Simulation summary

Within r2SCAN meta-GGA, BPdSc (space group Cmmm) is found to have a cell volume per atom of 13 Å³ per atom. Within r2SCAN meta-GGA, Cu3HfO5 (space group Cm) is found to have a D_calc of 7.26 g/cm³, an energy above the convex hull of competing phases of 194 meV per atom and a cohesive energy per atom of 5.17 eV/atom. Within r2SCAN meta-GGA, Cu2ZrO5 (space group Cc) is found to have a net magnetic moment μ of 0.0 Bohr magnetons per atom. BaO5Zn4 (space group Cmc21) was studied in r2SCAN meta-GGA, where its calculated bandgap energy equals 1.7 eV. Na2Se8Ti5 (space group Cm) was studied in r2SCAN meta-GGA, where its cell volume per atom equals 21 Å³ per atom. HfLaNbO5 (space group Pbca) was studied in r2SCAN meta-GGA, where its formation energy from the elements equals -3.4 eV/atom. O6V5 (space group P3112) (element: Li) was studied in r2SCAN meta-GGA, where its avg. E_bind per interstitial Li atom equals 1.22 eV, its V_avg for Li intercalation equals 1.22 V, its volume expansion upon Li insertion equals 2.1 %, its number of Li atoms inserted per formula unit equals 1 and its E_hull of the Li-filled phase (that phase excluded from the hull) equals 22 meV per atom. Within r2SCAN meta-GGA, WMnIr2 (space group Pmm2) is found to have a D_calc of 17.97 g/cm³, an energy above the convex hull of competing phases of 82 meV per atom, a cohesive energy per atom of 6.67 eV/atom and a Fermi-level density of states of 0.51 per eV per atom.